compound, system, functional, remark, EIS relative to neutral site + free H atom [eV]
O vacancy near the a-SiO₂/monolayer-MoS₂ interface, "4.5 Å into the amorphous SiO2 from interface 1, total charge 0, reaction: Si-Si + a free H atom → Si• + H-Si, or a bridge of H", RPBE, "one path at one site in one model; may include a change elsewhere in the stack; the start was held apart, and is no minimum; not checked against measurements", 0.27
ordinary Si–O bond near the interface between the SiO₂ film and the GaN(11̄00) surface, "1.3 Å into the amorphous SiO2 from interface 1, total charge 0, reaction: among the atoms of Si-O + a free H atom, a step that forms O-H", LC-ωPBE, one path at one site in one model; not checked against measurements, 0.14